At the LDA (VWN) level, L12 PdCu3 shows a DOS near EF (about ±0.4 eV) of 0.406 states/eV per atom.

At the r2SCAN+SOC level, a neutral W-on-Ge antisite in WCoGe2Si2 (P4/mmm) (24-atom cell) shows a DOS near EF (about ±0.4 eV) of 0.321 states/eV per atom.

According to HSE06, Ge replacing Si (Ge(Si)) (next to 3 Ni and 6 Ti) in TiNiSi (P-62m, no. 189) (1 in 9) has a DOS near EF (about ±0.4 eV) of 0.377 states/eV per atom.

At the rMS-RPBEl level, Ga2S2Te (C2/m) shows a DOS near EF (about ±0.4 eV) of 0.253 states/eV per atom.